Simulation summary

Within r²SCAN, an O atom (bonded to 1 Ga and 2 Zn; 3.83 Å from the defect) at interstitial H (charge -1; as a hydroxyl; nearest metals Ga at 2.4 Å, Zn at 2.7 Å, Ga at 2.7 Å, Ga at 3.0 Å and Zn at 3.1 Å) in amorphous GaZnO_x (Ga/Zn = 2/1) (remark: not checked against measurements; a learned potential made the glass; metals trap two of the electrons; without the cell's charged background, about 0.2 eV higher per unit of positive charge; with the core hole its sign may differ) is found to have an initial-state O 1s binding-energy shift (relative to its element's mean in the defect-free film) of -0.30 eV and an initial-state O 1s binding-energy shift (relative to the same atom without the defect) of -0.05 eV.